clean Ge(001) 2×1, reaction PH3(g) → PH2* + H* (dissociative adsorption; PH2 goes to the B atom and H to the Ge atom) at the two atoms of one dimer (bare Ge and bare B), 2.56 nm² cell | r2SCAN+rVV10 | d(P–B) at the TS (bond formed): 1.91 angstrom | d(H–Ge) at the TS (bond formed): 1.86 angstrom | TS bond length of the P–H bond that is cleaved: 1.70 angstrom | lower bound on ν_imag at the transition state: 873 cm-1